DFT results

DFT (PBEsol) run on tetragonal MnFePdNi5 (space group P4/mmm) finished: volume per atom = 11.3 Å^3/atom
DFT (PBEsol) run on rhombohedral CdZrO3 (space group R32) finished: ε(0) = 21.6
vdW-DF-C09 run on tetragonal Fe2CoNi (space group P4/mmm), (110) face, film 5.1 angstroms in thickness finished: near-Fermi-level density of states (DOS, window half-width ≈ 0.2 eV) = 1.247 states/eV per atom, spin polarisation of the electronic states near the Fermi level = -40.71 %, largest atomic spin magnetic moment = 2.828 μ_B
DFT (PBEsol) run on CaMg2Bi2 (space group P-3m1), neutral Bi-on-Mg antisite, 30-atom cell finished: average outward displacement of the defect's nearest neighbors = 0.238 angstrom, largest displacement of a host atom = 0.248 angstrom